Calculated properties

Compound	Space group	Case	Functional	Remark	Result
alpha-aluminium oxide	R-3c	Hf substituting for Al (Hf_Al), direction-averaged, defect charge -1, carrier-phonon scattering not included	PBEsol (partly with r2SCAN force constants) + T-matrix and Boltzmann transport	the same calculation in r2SCAN missed its lab check on dopants that give free carriers; the defect's scattering is probably a little low; may not be converged in the phonon mesh	lattice thermal conductivity at 300 K (1e17 defects/cm³) 36.4 W/(m K); lattice thermal conductivity at 300 K (1e18 defects/cm³) 35.9 W/(m K); lattice thermal conductivity at 300 K (1e19 defects/cm³) 32.8 W/(m K); lattice thermal conductivity at 300 K (1e20 defects/cm³) 21.9 W/(m K); lattice thermal conductivity at 300 K (1e21 defects/cm³) 8.44 W/(m K)
zinc blende carborundum	-	Ga substituting for C (Ga_C), q = +1, 2 unpaired spins, without phonon-carrier scattering	r2SCAN + T-matrix and Boltzmann transport	this method missed its lab check on dopants that give free carriers; the defect's scattering is probably a little low; leaves out scattering by the defect's spin or reorientation; may not be converged in the phonon mesh; rough, as its electronic state depends on the k-points	lattice thermal conductivity at 300 K (1e17 defects/cm³) 498 W/(m K); lattice thermal conductivity at 300 K (1e18 defects/cm³) 458 W/(m K); lattice thermal conductivity at 300 K (1e19 defects/cm³) 336 W/(m K); lattice thermal conductivity at 300 K (1e20 defects/cm³) 165 W/(m K)